First-principles data

Q: What does diffusion Monte Carlo on cohesion (with LDA's fixed nodes) give for AlPO4 (aluminium phosphate) [#82]?
A: The DMC atomization energy per atom is 5.92 eV atom⁻¹.

Q: What does an optimally tuned hybrid (PBE-based) give for MgIn2Se4 (magnesium indium selenide) [#227]?
A: The short-range HFX fraction α_SR (tuned) is 28.5 % and the spatial spread of the Wannier orbital on which the hybrid functional is tuned is 2.81 Å².